Simulation summary

Within harmonic transition-state theory on rev-vdW-DF2, the reaction cyclo[C(CH3)(O)CHCHCHCHCH]* → PhMe* + O* on Mo(110) (remark: this method missed its lab check on barriers) is found to have a log₁₀ of the forward rate constant k$_f$ (s⁻¹) at 200 °C of 12.1, a log₁₀ of the forward rate constant k$_f$ (s⁻¹) at 300 °C of 12.3, a log₁₀ of the forward rate constant k$_f$ (s⁻¹) at 400 °C of 12.5 and a log10 of the reverse rate constant in s⁻¹ at 300 °C, per site at unit coverages of -4.1.
the decomposition of the SiH adsorbate to H and Si adatoms on ruthenium (0001) was studied in harmonic transition-state theory on optB88-vdW//rev-vdW-DF2 (remark: the same calculation in rev-vdW-DF2 missed its lab check on barriers), where its log₁₀ of the forward rate constant k$_f$ (s⁻¹) at 200 °C equals 12.0, its log₁₀ of the forward rate constant k$_f$ (s⁻¹) at 300 °C equals 12.2, its log₁₀ of the forward rate constant k$_f$ (s⁻¹) at 400 °C equals 12.4 and its log10 of the reverse rate constant in s⁻¹ at 300 °C, per site at unit coverages equals 10.7.